DFT results

Crystal  Symmetry  Functional  Result
CaRh₄As₁₂  Im3̄, #204  r2SCAN meta-GGA  ε_2^inter(0.5 eV) 40; ε_2^inter(0.75 eV) 17; ε_2^inter(1 eV) 8.2; ε_2^inter(1.25 eV) 4.9; ε_2^inter(1.5 eV) 4.5; ε_2^inter(2 eV) 13
HoZn₂  Imma, #74  r2SCAN meta-GGA  ε_2^inter(0.5 eV) 59; ε_2^inter(0.75 eV) 57; ε_2^inter(1 eV) 41; ε_2^inter(1.25 eV) 24; ε_2^inter(1.5 eV) 20; ε_2^inter(2 eV) 12
Li₅Pd₆Sn  Cmmm, #65  r2SCAN meta-GGA  ε_2^inter(0.5 eV) 89; ε_2^inter(0.75 eV) 55; ε_2^inter(1 eV) 34; ε_2^inter(1.25 eV) 28; ε_2^inter(1.5 eV) 19; ε_2^inter(2 eV) 14
RaInP  Pnma, #62  r2SCAN+rVV10  ε_2^inter(3 eV) 12; ε_2^inter(5 eV) 6.3
VCrMnRu  F4̄3m, #216  r2SCAN meta-GGA  ε_2^inter(3 eV) 30; ε_2^inter(5 eV) 11
Sc₆Co₂Si  Immm, #71  r2SCAN meta-GGA  ε_2^inter(3 eV) 14; ε_2^inter(5 eV) 7.8
Ta4Ge2C  Pbam  r2SCAN meta-GGA  ε_2^inter(3 eV) 17; ε_2^inter(5 eV) 12
NdRhSn  P6̄2m, #189  r2SCAN meta-GGA  ε_2^inter(3 eV) 17; ε_2^inter(5 eV) 9.4